{"formula": "ordered Ga0.75Al0.25As0.25Sb0.75", "sg": "No. 156", "xc": "HSE06", "C33 [GPa]": 128.8, "C44 [GPa]": 29.20, "Poisson's ratio νH in the Hill approximation": 0.243, "Vickers hardness HV from an empirical formula [GPa]": 5.333, "polycrystalline longitudinal elastic wave velocity vl [km s⁻¹]": 4.520, "transverse elastic wave velocity in the polycrystal [km s⁻¹]": 2.632}
{"formula": "LaPtGaN", "sg": "No. 129", "xc": "PBEsol", "C33 [GPa]": 248.6, "C44 [GPa]": 65.36, "Poisson's ratio νH in the Hill approximation": 0.326, "polycrystalline longitudinal elastic wave velocity vl [km s⁻¹]": 4.585, "transverse elastic wave velocity in the polycrystal [km s⁻¹]": 2.328, "θD^el [K]": 300.7}
{"formula": "BaCdO2", "sg": "No. 152", "xc": "PBEsol0", "C33 [GPa]": 106.2, "C44 [GPa]": 19.48, "Poisson's ratio νH in the Hill approximation": 0.388, "polycrystalline longitudinal elastic wave velocity vl [km s⁻¹]": 4.206, "transverse elastic wave velocity in the polycrystal [km s⁻¹]": 1.802, "θD^el [K]": 227.5}
{"formula": "HfNbCN", "sg": "No. 109", "xc": "PBEsol", "C33 [GPa]": 592.2, "C44 [GPa]": 150.1, "Poisson's ratio νH in the Hill approximation": 0.227, "polycrystalline longitudinal elastic wave velocity vl [km s⁻¹]": 7.052, "transverse elastic wave velocity in the polycrystal [km s⁻¹]": 4.191, "θD^el [K]": 615.7}
{"formula": "In4BAs3Sb2", "sg": "No. 160", "xc": "PBEsol", "C33 [GPa]": 113.6, "C44 [GPa]": 20.63, "Poisson's ratio νH in the Hill approximation": 0.350, "Vickers hardness HV from an empirical formula [GPa]": 2.648, "polycrystalline longitudinal elastic wave velocity vl [km s⁻¹]": 3.682, "transverse elastic wave velocity in the polycrystal [km s⁻¹]": 1.766}
{"formula": "ordered YP0.5Sb0.5", "sg": "No. 123", "xc": "LDA", "C33 [GPa]": 202.0, "C44 [GPa]": 34.93, "Poisson's ratio νH in the Hill approximation": 0.238, "polycrystalline longitudinal elastic wave velocity vl [km s⁻¹]": 5.199, "transverse elastic wave velocity in the polycrystal [km s⁻¹]": 3.050, "θD^el [K]": 346.1}
{"formula": "Ag2Cu5Al", "sg": "I4/mmm", "xc": "PBEsol", "C33 [GPa]": 183.2, "C44 [GPa]": 86.68, "Poisson's ratio νH in the Hill approximation": 0.333, "polycrystalline longitudinal elastic wave velocity vl [km s⁻¹]": 4.944, "transverse elastic wave velocity in the polycrystal [km s⁻¹]": 2.475, "θD^el [K]": 350.6}
{"formula": "ordered Ca3Mg0.5Cd1.5In", "sg": "No. 107", "xc": "PBEsol", "C33 [GPa]": 53.92, "C44 [GPa]": 35.46, "Poisson's ratio νH in the Hill approximation": 0.202, "polycrystalline longitudinal elastic wave velocity vl [km s⁻¹]": 4.066, "transverse elastic wave velocity in the polycrystal [km s⁻¹]": 2.484, "θD^el [K]": 270.8}
{"formula": "ordered In0.5Ga0.5P0.5As0.5", "sg": "No. 156", "xc": "PBEsol", "C33 [GPa]": 143.5, "C44 [GPa]": 29.26, "Poisson's ratio νH in the Hill approximation": 0.273, "Vickers hardness HV from an empirical formula [GPa]": 5.421, "polycrystalline longitudinal elastic wave velocity vl [km s⁻¹]": 4.785, "transverse elastic wave velocity in the polycrystal [km s⁻¹]": 2.675}
{"formula": "La3SeS2", "sg": "No. 164", "xc": "PBEsol", "C33 [GPa]": 113.0, "C44 [GPa]": 69.52, "directionally averaged bare plasma frequency [eV]": 4.835, "basal-plane Drude plasma energy ħω_p [eV]": 4.804, "Drude plasma energy ħω_p along the c axis [eV]": 4.896, "(ρλ)_avg over directions [10⁻¹⁶ Ω m²]": 13.76}
{"formula": "YRhF6", "sg": "No. 148", "xc": "PBEsol", "C33 [GPa]": 48.39, "C44 [GPa]": 31.77, "polycrystalline longitudinal elastic wave velocity vl [km s⁻¹]": 2.928, "transverse elastic wave velocity in the polycrystal [km s⁻¹]": 2.131, "θD^el [K]": 274.1}
{"formula": "Sc3Ni2Hg", "sg": "No. 123", "xc": "HSE06", "C33 [GPa]": 151.7, "C44 [GPa]": 49.97, "Poisson's ratio νH in the Hill approximation": 0.303, "polycrystalline longitudinal elastic wave velocity vl [km s⁻¹]": 4.737, "transverse elastic wave velocity in the polycrystal [km s⁻¹]": 2.517, "θD^el [K]": 321.7}
{"formula": "ordered In0.25Al0.75P0.25Sb0.75", "sg": "No. 160", "xc": "PBEsol", "C33 [GPa]": 104.1, "C44 [GPa]": 25.83, "ω_max(Γ) of the simulation cell [cm-1]": 358.4, "Poisson's ratio νH in the Hill approximation": 0.281, "Vickers hardness HV from an empirical formula [GPa]": 4.389, "polycrystalline longitudinal elastic wave velocity vl [km s⁻¹]": 4.659}
{"formula": "Nb2Ni", "sg": "No. 140", "xc": "PBEsol", "C33 [GPa]": 332.5, "C44 [GPa]": 67.59, "directionally averaged bare plasma frequency [eV]": 4.001, "basal-plane Drude plasma energy ħω_p [eV]": 3.828, "Drude plasma energy ħω_p along the c axis [eV]": 4.327, "(ρλ)_avg over directions [10⁻¹⁶ Ω m²]": 8.452}
{"formula": "W2TiSiC4", "sg": "No. 156", "xc": "HISS", "C33 [GPa]": 385.5, "C44 [GPa]": 53.45, "Poisson's ratio νH in the Hill approximation": 0.363, "polycrystalline longitudinal elastic wave velocity vl [km s⁻¹]": 6.267, "transverse elastic wave velocity in the polycrystal [km s⁻¹]": 2.906, "θD^el [K]": 426.0}
{"formula": "CuHg2GaS4", "sg": "No. 82", "xc": "r2SCAN", "C33 [GPa]": 84.74, "C44 [GPa]": 33.84, "Poisson's ratio νH in the Hill approximation": 0.346, "polycrystalline longitudinal elastic wave velocity vl [km s⁻¹]": 4.047, "transverse elastic wave velocity in the polycrystal [km s⁻¹]": 1.964, "θD^el [K]": 234.4}
{"formula": "HfTa2W3C6", "sg": "No. 99", "xc": "PBEsol", "C33 [GPa]": 801.2, "C44 [GPa]": 142.6, "Poisson's ratio νH in the Hill approximation": 0.258, "polycrystalline longitudinal elastic wave velocity vl [km s⁻¹]": 6.420, "transverse elastic wave velocity in the polycrystal [km s⁻¹]": 3.669, "θD^el [K]": 550.2}
{"formula": "LuTlSe2", "sg": "No. 166", "xc": "PBEsol", "C33 [GPa]": 84.39, "C44 [GPa]": 32.18, "Poisson's ratio νH in the Hill approximation": 0.253, "polycrystalline longitudinal elastic wave velocity vl [km s⁻¹]": 3.172, "transverse elastic wave velocity in the polycrystal [km s⁻¹]": 1.824, "θD^el [K]": 201.5}
{"formula": "Y3ScC2Te2", "sg": "No. 156", "xc": "PBEsol", "C33 [GPa]": 183.6, "C44 [GPa]": 71.35, "Poisson's ratio νH in the Hill approximation": 0.245, "polycrystalline longitudinal elastic wave velocity vl [km s⁻¹]": 5.430, "transverse elastic wave velocity in the polycrystal [km s⁻¹]": 3.154, "θD^el [K]": 380.1}
{"formula": "ordered Cd0.5Zn0.5SiSb2", "sg": "No. 82", "xc": "PBEsol", "C33 [GPa]": 76.34, "C44 [GPa]": 36.48, "ω_max(Γ) of the simulation cell [cm-1]": 336.1, "Poisson's ratio νH in the Hill approximation": 0.280, "polycrystalline longitudinal elastic wave velocity vl [km s⁻¹]": 4.146, "transverse elastic wave velocity in the polycrystal [km s⁻¹]": 2.292}
{"formula": "CdPbAs2", "sg": "No. 115", "xc": "r2SCAN", "C33 [GPa]": 64.53, "C44 [GPa]": 27.28, "Poisson's ratio νH in the Hill approximation": 0.326, "polycrystalline longitudinal elastic wave velocity vl [km s⁻¹]": 3.398, "transverse elastic wave velocity in the polycrystal [km s⁻¹]": 1.725, "θD^el [K]": 185.2}
{"formula": "Ta2Ir", "sg": "No. 140", "xc": "PBEsol", "C33 [GPa]": 449.3, "C44 [GPa]": 86.82, "directionally averaged bare plasma frequency [eV]": 3.269, "basal-plane Drude plasma energy ħω_p [eV]": 3.117, "Drude plasma energy ħω_p along the c axis [eV]": 3.554, "(ρλ)_avg over directions [10⁻¹⁶ Ω m²]": 14.03}
{"formula": "HfPd2P2", "sg": "No. 164", "xc": "HSE06", "C33 [GPa]": 232.7, "C44 [GPa]": 41.51, "Poisson's ratio νH in the Hill approximation": 0.357, "polycrystalline longitudinal elastic wave velocity vl [km s⁻¹]": 5.002, "transverse elastic wave velocity in the polycrystal [km s⁻¹]": 2.357, "θD^el [K]": 311.1}
{"formula": "ordered MgSn0.5Ge0.5N2", "sg": "No. 82", "xc": "B3LYP", "C33 [GPa]": 193.0, "C44 [GPa]": 122.9, "Poisson's ratio νH in the Hill approximation": 0.262, "polycrystalline longitudinal elastic wave velocity vl [km s⁻¹]": 7.250, "transverse elastic wave velocity in the polycrystal [km s⁻¹]": 4.117, "θD^el [K]": 579.1}